Simulation summary

We ran r2SCAN+rVV10 on ZnMnIn₄S₈ in Cm (T/K = 600) and found that its frequency below which heat is carried in 100 nm grains (50%) is 50 cm-1 and its frequency below which heat is carried in 100 nm grains (90%) is 94 cm-1. We ran r2SCAN+SOC on p-type transport in C₁₆H₂₂CdN₄O₈ in P-1 and found that its Seebeck coefficient at 600 K (doping 1e+18 per cm³) is 692 μV/K, its Seebeck coefficient at 600 K (doping 1e+19 per cm³) is 493 μV/K, its Seebeck coefficient at 600 K (doping 1e+20 per cm³) is 294 μV/K and its Seebeck coefficient at 600 K (doping 1e+21 per cm³) is 94 μV/K. We ran r2SCAN+SOC on p-type transport in Nb₂Ru₃Si₂ in R3m (remark: The undoped crystal's own electrons and holes change the coefficient by 10 μV/K or more up to 10¹⁸ per cm³ at 300 K, up to 10²⁰ at 600 K and up to 10²⁰ at 900 K, and the second set's often at heavier doping and lower temperature too. Those values, of which some even have their sign reversed, hang on the gap, and on giving electrons and holes the same relaxation time. HSE06 gives these bands a gap of 0.65 eV) and found that its Seebeck coefficient at 900 K (doping 1e+18 per cm³) is -82 μV/K, its Seebeck coefficient at 900 K (doping 1e+19 per cm³) is -57 μV/K, its Seebeck coefficient at 900 K (doping 1e+20 per cm³) is 175 μV/K and its Seebeck coefficient at 900 K (doping 1e+21 per cm³) is 197 μV/K. When Ti₂S in Pnnm is calculated with GGA-PBEsol, the plasma energy (a) is 1.9 eV, the plasma energy (b) is 2.0 eV and the plasma energy (c) is 2.6 eV. We ran HSE06+SOC on electrons in CaV2O6 in C2/m (remark: The electrons are so heavy that they may hop rather than move in bands, which the calculation assumes) and found that its Seebeck coefficient at 600 K (doping 1e+18 per cm³) is -881 μV/K, its Seebeck coefficient at 600 K (doping 1e+19 per cm³) is -683 μV/K, its Seebeck coefficient at 600 K (doping 1e+20 per cm³) is -484 μV/K and its Seebeck coefficient at 600 K (doping 1e+21 per cm³) is -286 μV/K. When AlIrF₆ in R-3 (T/K = 600) is calculated with r²SCAN, the frequency below which heat is carried (50%) is 67 cm-1 and the frequency below which heat is carried (90%) is 217 cm-1. We ran r²SCAN on SrCaYRuO₆ in Pc and found that its rms displacement along one axis at 298 K (Sr) is 0.083 Å, its rms displacement along one axis at 298 K (Ca) is 0.091 Å, its rms displacement along one axis at 298 K (Y) is 0.064 Å, its rms displacement along one axis at 298 K (Ru) is 0.054 Å and its rms displacement along one axis at 298 K (O) is 0.087 Å. When Rh₂(SeO₃)₃ in P6₃/m (T/K = 600) is calculated with r²SCAN, the median speed (heat carriers along the best direction) is 2.5 km/s and the median lifetime (heat carriers along the best direction) is 12 ps. When electrons in KBS2 in R-3c is calculated with r2SCAN+SOC, the Seebeck coefficient at 300 K (doping 1e+18 per cm³) is -720 μV/K, the Seebeck coefficient at 300 K (doping 1e+19 per cm³) is -522 μV/K, the Seebeck coefficient at 300 K (doping 1e+20 per cm³) is -323 μV/K and the Seebeck coefficient at 300 K (doping 1e+21 per cm³) is -122 μV/K. When p-type transport in Al₄CO₄ in Cmc2₁ is calculated with r2SCAN+SOC (remark: The holes are so heavy that they may hop rather than move in bands, which the calculation assumes), the highest power factor over relaxation time (300 K) is 14 ×10¹⁰ W/(m K² s), the highest power factor over relaxation time (600 K) is 14 ×10¹⁰ W/(m K² s) and the highest power factor over relaxation time (900 K) is 13 ×10¹⁰ W/(m K² s). We ran HSE06+SOC on wurtzite CdO in P63mc and found that its undoped conductivity over relaxation time (a, 600 K) is 0.00014 ×10¹⁸ per Ω m s, its undoped conductivity over relaxation time (a, 900 K) is 0.0096 ×10¹⁸ per Ω m s, its undoped conductivity over relaxation time (c, 600 K) is 0.00012 ×10¹⁸ per Ω m s and its undoped conductivity over relaxation time (c, 900 K) is 0.0084 ×10¹⁸ per Ω m s. We ran r²SCAN on SrCa3F8 in Pm-3m (at 600 K) and found that its cubic forces at classical thermal displacements percent of harmonic is 28, its four phonon percent of heat carrying phonons scattering is 17 and its tunnelling percent of conductivity is 25. We ran r²SCAN on SrYCuSe₂S in Cmcm and found that its rms displacement along one axis at 298 K (Sr) is 0.113 Å, its rms displacement along one axis at 298 K (Y) is 0.087 Å, its rms displacement along one axis at 298 K (Cu) is 0.118 Å, its rms displacement along one axis at 298 K (Se) is 0.092 Å and its rms displacement along one axis at 298 K (S) is 0.087 Å. We ran r²SCAN on Nb 3d in WC-type NbN (reference: niobium, in space group 229) and found that its binding energy from the Fermi level is 203.88 eV, its binding energy shift is 1.58 eV, its initial state part of the shift is 1.24 eV and its screening part of the shift is 0.34 eV. We ran HSE06+SOC on p-type transport in Bi₂ZnZrO₆ in R3 and found that its Seebeck coefficient at 300 K (doping 1e+18 per cm³) is 775 μV/K, its Seebeck coefficient at 300 K (doping 1e+19 per cm³) is 577 μV/K, its Seebeck coefficient at 300 K (doping 1e+20 per cm³) is 379 μV/K and its Seebeck coefficient at 300 K (doping 1e+21 per cm³) is 186 μV/K. When electrons in YCu2ScO4 in P-3m1 is calculated with HSE06+SOC, the Seebeck coefficient at 300 K (doping 1e+18 per cm³) is -581 μV/K, the Seebeck coefficient at 300 K (doping 1e+19 per cm³) is -384 μV/K, the Seebeck coefficient at 300 K (doping 1e+20 per cm³) is -195 μV/K and the Seebeck coefficient at 300 K (doping 1e+21 per cm³) is -56 μV/K.